Task: estimate the DFT-PBEsol result for SrMg2H6 (P-31m) (-0.75% (11-20) biaxial strain).
Answer: strain energy per atom 0.343 meV per atom and average in-plane stress (σ_xx + σ_yy)/2 (tensile > 0) -0.475 GPa

Task: estimate the rev-vdW-DF2 result for CdI2-type SiS2 (P-3m1) (+1.5% uniaxial strain along [11-20]).
Answer: strain energy per atom 2.292 meV per atom and uniaxial normal stress (compression negative) 2.627 GPa

Q: What does PET-OMAD-S (machine-learned potential) give for Rb2TeO3 (P321) (+1.5% biaxial strain in the (0001) plane)?
A: The strain energy per atom is 1.685 meV per atom and the average in-plane stress (σ_xx + σ_yy)/2 (tensile > 0) is 0.767 GPa.

Q: What does PET-MAD-S 1.6 (machine-learned potential) give for TaNb3V4Al4 (Pmm2) (ε_biax = +1% in the (001) plane, all other strains zero)?
A: The strain energy per atom is 3.356 meV per atom and the average in-plane stress (σ_xx + σ_yy)/2 (tensile > 0) is 3.378 GPa.

Task: estimate the MS2 result for zinc blende Si0.5Ge0.5 (+3.6% strain along [001], no Poisson relaxation).
Answer: strain energy per atom 12.75 meV per atom and uniaxial normal stress (compression negative) 5.242 GPa

Task: estimate the DFT-r2SCAN result for half-Heusler TiIrAs (+0.5% (001) biaxial strain).
Answer: strain energy per atom 0.519 meV per atom and average in-plane stress (σ_xx + σ_yy)/2 (tensile > 0) 1.135 GPa

Q: What does PET-OMat-S (machine-learned potential) give for AgCuIn2Te4 (I-42m) (-1% biaxial strain in the (001) plane)?
A: The strain energy per atom is 0.905 meV per atom and the average in-plane stress (σ_xx + σ_yy)/2 (tensile > 0) is -0.442 GPa.

Task: estimate the vdW-DF result for strontium zincate (R-3m) (-2% (10-10) biaxial strain).
Answer: strain energy per atom 6.662 meV per atom and average in-plane stress (σ_xx + σ_yy)/2 (tensile > 0) -2.712 GPa